DFT results

According to PBEsol+SOC, CuGeAsS in R3m has a N(E) within ~0.4 eV of EF of 0.119 states/eV per atom.
At the HSE06 hybrid DFT level, Hf5Si3 in P63/mcm shows a N(E) within ~0.4 eV of EF of 0.344 states/eV per atom.
According to GGA-PBEsol, AlB3P4 in R3m has a N(E) within ~0.4 eV of EF of 0.131 states/eV per atom.
At the GGA-PBEsol level, Sc3Rh7P4 in C2/m shows a N(E) within ~0.4 eV of EF of 0.533 states/eV per atom.
At the r2SCAN meta-GGA level, Br substituting for S in AgZn2MnS4 in I-42m (1 in 16) shows a N(E) within ~0.4 eV of EF of 0.244 states/eV per atom, a degree of spin polarisation around EF of 98.22 %, a total spin moment per cell of 17 Bohr magnetons and a maximum site-projected spin moment of 4.156 Bohr magnetons.
At the mBEEF level, a neutral silicon vacancy in Sc4Ga3Si in Pmm2 (32-atom cell) shows a N(E) within ~0.4 eV of EF of 0.767 states/eV per atom.
At the GGA-PBEsol level, Co3Si2Ge in P-3m1 shows a N(E) within ~0.4 eV of EF of 0.708 states/eV per atom, a degree of spin polarisation around EF of -34.85 %, a highest Γ-point phonon frequency of the simulation cell of 315.2 cm^-1 and a maximum site-projected spin moment of 0.554 Bohr magnetons.
According to HSE06 hybrid DFT, a neutral calcium vacancy in CaLaCo4 in F-43m (24-atom cell) (remark: doubtful: the run may have ended in a false, metastable or unconverged electronic or spin state) has a N(E) within ~0.4 eV of EF of 0.365 states/eV per atom, a degree of spin polarisation around EF of -11.75 %, a total spin moment per cell of 22.74 Bohr magnetons and a maximum site-projected spin moment of 2.121 Bohr magnetons.